| Compound | Space group | Theory | Niobium 4d density of states at the Fermi energy per eV per niobium atom | Nickel 3d density of states at the Fermi energy per eV per nickel atom | Copper 3d density of states at the Fermi energy per eV per copper atom |
|---|---|---|---|---|---|
| hexagonal NbNiCu | P-6m2 | r2SCAN | 1.03 | 0.77 | 0.11 |